compound  space group  system  theory  calculated min. direct gap [eV]
tetragonal Al1 K1 O4 Si1  I-4  -  HISS  7.390
GaAl2BN4  I-42m  -1% biaxial strain in the (001) plane  HSE06  4.436